DFT results

| Crystal | System | Theory | Remark | Net s spin on the atom (in its PAW sphere) [electrons] | Net p spin on the atom (in its PAW sphere) [electrons] |
|---|---|---|---|---|---|
| amorphous InGaZnO4 of low density (4.75 g/cm³) | O atom (neighbours Ga at 1.82 Å (which has 3 O), Ga at 1.88 Å (4 O), In at 2.21 Å (5 O); 2.78 Å from the defect) at an O vacancy (charge +1; the missing O was bonded to 2 In and 1 Ga; nearest metals Ga at 1.9 Å, In at 2.0 Å, In at 2.5 Å, Ga at 3.3 Å and In at 3.7 Å) | r²SCAN | a learned potential made the glass; this form is never the stable one in HSE06 | 0.004 | 0.060 |